Calculated properties

Within RPBE//rev-vdW-DF2, dissociation of adsorbed NCCN into 2 adsorbed CN on Ru(0001) is found to have a forward activation barrier from the adsorbed reactant of 0.80 eV.